Within r2SCAN+rVV10, CsHgScSe3 (Cmcm, orthorhombic) is found to have a magnitude of the Hg quadrupole coupling constant of 166 MHz and a highest NQR transition frequency for Hg of 85.6 MHz. Mn2AuGa (P4/mmm, tetragonal) was studied in DFT-r2SCAN, where its magnitude of the Au quadrupole coupling constant equals 37.6 MHz and its highest NQR transition frequency for Au equals 18.9 MHz.